{"formula": "monoclinic hafnium(IV) oxide", "case": "Ba_{Hf} defect, total magnetic moment 1 μB for q = -1 and 0 μB for q = -2", "xc": "HSE", "remark": "one charge is never the lowest (negative U); such barriers missed their lab check, and real ones can be far lower", "E_b,n (classical, CC diagram, q = -1 before capture) [eV]": 0.88, "Marcus barrier for electron capture in charge state -1 [eV]": 1.37}